Calculated properties

We ran r2SCAN with HSE06 band edges on indium-site tantalum (TaIn) in w-indium mononitride (at chemical potentials of -3.05 eV (Ta) and 0 eV (In) with respect to the elemental reference phases) (remark: an unsure finite-size correction; not checked against measurements) and found that its energy of formation for net charge +2 with the electron chemical potential at the VBM is -2.65 eV and its formation energy with the Fermi level at midgap is -1.97 eV. We ran r2SCAN with HSE06 band edges on the gold interstitial (Au(i)) in bixbyite diindium trioxide (optimal growth conditions for doping, Au at 0 eV on a chemical-potential scale where the pure element is 0) (remark: a lower state may be missing; not checked against measurements) and found that its energy of formation for net charge +2 with the electron chemical potential at the VBM is 0.94 eV, its energy of formation for net charge +1 with the electron chemical potential at the VBM is 1.92 eV and its formation energy with the Fermi level at midgap is 3.22 eV. When interstitial Ni in CaF2 (Fm-3m) (with the pure elements as reservoirs) is calculated with HSE06 (remark: a lower state may be missing; the guest may have taken a host atom's site; a hybrid suits this metal reservoir poorly; not checked against measurements), the energy of formation for net charge -1 with the electron chemical potential at the VBM is 13.43 eV. We ran r2SCAN with HSE06 band edges on aluminum-site beryllium (BeAl) in ScAl7N8 (Cm) (ordered alloy, 2a site coordinated by 4 N at an average distance of 1.91 Å, under the growth conditions most favorable for this defect, Δμ_Be = -1.33 eV and Δμ_Al = -2.23 eV relative to the elemental phases) (remark: the host itself is unstable; the chemical potentials are unsure; not checked against measurements) and found that its energy of formation for net charge +1 with the electron chemical potential at the VBM is 1.81 eV, its energy of formation for net charge -1 with the electron chemical potential at the VBM is 3.82 eV and its formation energy with the Fermi level at midgap is 1.15 eV. When the phosphorus interstitial (P(i)) in cubic perovskite strontium titanium trioxide (optimal growth conditions for doping, P at -0.18 eV on a chemical-potential scale where the pure element is 0) is calculated with r2SCAN with HSE06 band edges (remark: a lower state may be missing; an unsure finite-size correction; not checked against measurements), the energy of formation for net charge +5 with the electron chemical potential at the VBM is -8.85 eV and the formation energy with the Fermi level at midgap is -0.52 eV. When the carbon interstitial (C(i)) in hafnium zirconate (HfZrO4) (Cmmm) (optimal growth conditions for doping, C at 0 eV on a chemical-potential scale where the pure element is 0) is calculated with r2SCAN with HSE06 band edges (remark: a lower state may be missing; not checked against measurements), the energy of formation for net charge -2 with the electron chemical potential at the VBM is 12.15 eV and the formation energy with the Fermi level at midgap is 3.74 eV. We ran r2SCAN with HSE06 band edges on the zinc interstitial (Zn(i)) in zinc blende boron monophosphide (optimal growth conditions for doping, Zn at 0 eV on a chemical-potential scale where the pure element is 0) (remark: a lower state may be missing; not checked against measurements) and found that its energy of formation for net charge +2 with the electron chemical potential at the VBM is 4.20 eV, its energy of formation for net charge +1 with the electron chemical potential at the VBM is 5.76 eV and its formation energy with the Fermi level at midgap is 6.17 eV. When antimony-site arsenic (AsSb) in aluminium antimonide (AlSb) (F-43m) (at the chemical-potential limit giving the lowest formation energy, Δμ(As) = -0.74 eV, Δμ(Sb) = 0 eV (elemental references)) is calculated with r2SCAN+rVV10 with HSE06 band edges (remark: not checked against measurements), the energy of formation for net charge 0 with the electron chemical potential at the VBM is 0.21 eV and the formation energy with the Fermi level at midgap is 0.21 eV.